Calculated properties

Within r2SCAN, rhombohedral AlSiTe [#166] is found to have an energy of formation of -0.31 eV/atom.
RuTeSe [P213] was studied in r2SCAN, where its energy of formation equals -0.45 eV/atom.
orthorhombic Y₂SbSe [#59] was studied in r2SCAN, where its energy of formation equals -1.71 eV/atom.
monoclinic Cd₂SiP₄O₁₄ [#15] was studied in r2SCAN, where its energy of formation equals -2.31 eV/atom.
Within r2SCAN+rVV10, rhombohedral AuPd [#166] is found to have an energy of formation of -0.07 eV/atom.
Within r2SCAN+U+rVV10, triclinic V₈RuCu₇O₃₂ [#1] is found to have an energy of formation of -1.57 eV/atom.
Within HSE06, pseudobrookite-type Ti₂CoO₅ is found to have an energy of formation of -2.81 eV/atom.
Within r2SCAN+rVV10, orthorhombic BiLiNa [#59] is found to have an energy of formation of -0.52 eV/atom.